Calculated properties

| Crystal | Space group | System | Theory | Remark | Result |
|---|---|---|---|---|---|
| non-crystalline In–Ga–Zn oxide with [In]:[Ga]:[Zn] = 3:1:1 | - | O atom (bonded to 1 In and 2 Ga; 1.78 Å from the defect) at interstitial H (charge -1; as a hydroxyl; nearest metals Ga at 2.6 Å, Ga at 2.7 Å, In at 2.7 Å, In at 2.8 Å and In at 3.2 Å) | r2SCAN | such values missed their lab check; a learned potential made the glass; metals trap two of the electrons, and in HSE06 such forms are almost never as stable as charge +1; the sign means little, as η is near 1 | quadrupole coupling C_Q of ¹⁷O 3.70 MHz; field-gradient asymmetry η 1 |
| an N dangling bond (backed by two Si) with added F near the interface of Si3N4 on Si(001) | - | 0.4 Å into the amorphous Si3N4 from interface 1 | HSE06 | one site in one model; the defect moves or rebonds away from this site; the site was built around H, so may be tight; a lower structure may be missing; its depth differs with its charge; not checked against measurements | passivation reaction energy (negative if exothermic) exchanging atoms with F2 molecules (Fermi level at mid-gap of Si) 0.15 eV; passivation reaction energy (negative if exothermic) from HF, releasing 1/2 H2 (Fermi level at mid-gap of Si) 3.05 eV |
| CH3–O bond-breaking step CH3O* → CH3* + O* on Al-terminated D023-ZrAl3(110) | - | - | optB88-vdW//rev-vdW-DF2 | not checked against measurements | reaction energy (each species adsorbed separately) -1.06 eV |
| gas-phase protolysis SiH(N(CH3)2)3 + CH3OH → Si(N(CH3)2)3(OCH3) + H2 | - | - | ωB97M-V//ωB97X-D3(BJ) | - | reaction enthalpy at 298 K -114.6 kJ/mol; Gibbs energy of reaction at 100 °C and 1 bar -96.2 kJ/mol; Gibbs energy of reaction at 200 °C and 1 bar -91.5 kJ/mol; Gibbs energy of reaction at 300 °C and 1 bar -87.1 kJ/mol; Gibbs energy of reaction at 400 °C and 1 bar -82.9 kJ/mol |
| amorphous Ga-Zn oxide (Ga:Zn = 2:1) | - | O atom (bonded to 2 Ga and 1 Zn; 3.26 Å from the defect) at interstitial H (charge -1; as H on metal; nearest metals Ga at 1.7 Å, Ga at 1.8 Å, Zn at 2.7 Å, Zn at 3.0 Å and Ga at 3.1 Å) | LAK on r2SCAN geometries | such values missed their lab check; a learned potential made the glass; usually not the lowest form at this charge | quadrupole coupling C_Q of ¹⁷O 5.68 MHz |
| decomposition of SiH2Cl2* to SiH2Cl* + Cl* over Co/Si-terminated CoSi(100) in the presence of coadsorbed CO (3.4 nm⁻²) | - | supercell area of 1.17 nm² | optB88-vdW//rev-vdW-DF2 | the same calculation in rev-vdW-DF2 missed its lab check on clean surfaces' barriers; the barrier may be too high, as the path starts above the reactants' lowest state | activation barrier from the adsorbed reactant 0.70 eV; reverse activation barrier from the separately adsorbed products 0.82 eV; energy of the transition state relative to the gas-phase reactant -1.02 eV |
| HZO | P2_1 | Co interstitial defect, ordered alloy, elemental reference states for all atomic chemical potentials | rev-vdW-DF2 with HSE06 band edges | a lower state may be missing; not checked against measurements | formation energy with Fermi level in mid gap 3.26 eV; most stable charge with Fermi level in mid gap 1 e |
| clean Al(111) | - | C atom (in CO; bonded to O, and to Al of the surface) of the adsorbed product of the step Co(C5H5)(CO)* → Co(C5H5)* + CO* (earlier: CoCp(CO)2 dissociates at its bond to CO), θ = 0.91 nm⁻² | PBEsol ΔSCF on r2SCAN+rVV10 geometries | not checked against measurements; the product may have lower forms | core-level C 1s binding-energy shift (relative to C bonded to O and Co in gaseous CoCp(CO)2, after adding the adsorbate-free surface's work function) -3.00 eV |
| isolated Ir atom dissolved in sp²-bonded a-BN | - | energetically preferred site of each cell, arithmetic mean over cells | r2SCAN+rVV10 on r2SCAN geometries | not checked against measurements; the glass is a bond-switching model; the guest binds to a flaw of the glass in some cells | transition level above valence band (+1/0) 0.60 eV; transition level above valence band (0/-1) 1.20 eV |
| Hf2Si2O5N2 with an amorphous structure | - | one H2 molecule | transition-state theory on rev-vdW-DF2 on r2SCAN+rVV10 geometries | not checked against measurements; a learned potential made the glass; uncertain by an order of magnitude or more; a real film may be far more permeable; in some cells what the saddle joins is unconfirmed, or the barrier is only a lower bound for its path | log10 of the permeability in mol/(m s Pa) (dilute gas, 25 °C, median over 5 cells) -33.6; log10 of the permeability in mol/(m s Pa) (dilute gas, 200 °C, median over 5 cells) -26.2; log10 of the permeability in mol/(m s Pa) (dilute gas, 400 °C, median over 5 cells) -22.4; log10 of the permeability in mol/(m s Pa) (dilute gas, 900 °C, median over 5 cells) -18.6 |
| a-SiOₓ (x = 1.75, Si40O70 model) | - | reaction Si-Si + HBr → Si-Br + H-Si of one molecule with one Si-Si bond, at one representative 2.38 Å bond, attacked Si coordinated to 3 O and 1 Si, leaving Si coordinated to 3 O and 1 Si at 107°, 108° and 118° to that bond | rev-vdW-DF2 on r2SCAN+rVV10 geometries | the same calculation in r2SCAN+rVV10 missed its lab check on reaction energies; the glass is a bond-switching model | reaction energy (from the free gas and the empty glass, negative if favourable) 0.73 eV |
| slab of Si(111) whose top-layer atoms are each capped with one H | - | etch step (*Si)3Si(OCH3) + HF(g) → (*Si)2SiF(OCH3) + *SiH (HF breaking the Si-Si back bond), cell area 1.15 nm² | r2SCAN+rVV10 | - | length of the new Si-F bond in the product 1.62 Å; length of the new Si-H bond in the product 1.50 Å |
| clean TiN(100) | - | one impact of a neutral 50 eV Ar atom, incident at 75° from the normal, on a line that passes 1.63 Å from N at the top and 1.45 Å from Ti 0.2 Å below the top, slab at 0 K | r2SCAN molecular dynamics | not checked against measurements; one trajectory, not a mean | kinetic energy of the reflected Ar 45.44 eV; share of its energy that the reflected Ar keeps 90.9 %; exit angle of the reflected Ar (from the normal) 76 degrees; scattering angle of the reflected Ar (from its incident direction) 29 degrees |
| zinc telluride | F-43m | under (111)[-1-12] shear, all other stress components relaxed | PBEsol | the same calculation in r2SCAN missed its lab check | ideal shear strength (first peak of the true stress) 6.39 GPa |
| LaF3(0001) | - | reaction La* + 3 F* + 2 Hacnac(g) → La vacancy + LaF(acnac)2(g) + 2 HF(g) (acnac = 4-iminopent-2-en-2-olate) at a top La atom (originally bonded to 9 F), 1.33 nm² cell | ωB97M-V//r2SCAN+rVV10 | r2SCAN+rVV10 missed its lab check on which materials etch | overall reaction energy per atom removed 6.50 eV |
| GaAs(110) surface without adsorbates | - | reaction AsH3(g) → AsH2* + H* (dissociative adsorption; AsH2 goes to the Ga atom and H to the P atom) at two bonded surface atoms (bare Ga and bare P), 1.35 nm² supercell | transition-state theory on rev-vdW-DF2//r2SCAN+rVV10 | r2SCAN+rVV10 missed its lab check on barriers; the saddle may be that of another motion | log10 of the rate of crossing the barrier in s⁻¹ (from the gas at 1 Torr, per free site, 400 °C) -0.6; log10 of the rate of crossing the barrier in s⁻¹ (from the gas at 1 Torr, per free site, 550 °C) -0.1; log10 of the rate of crossing the barrier in s⁻¹ (from the gas at 1 Torr, per free site, 700 °C) 0.2; log10 of the rate constant of crossing the barrier in s⁻¹ (from an intermediate, 400 °C) 5.2; log10 of the rate constant of crossing the barrier in s⁻¹ (from an intermediate, 550 °C) 6.5; log10 of the rate constant of crossing the barrier in s⁻¹ (from an intermediate, 700 °C) 7.3 |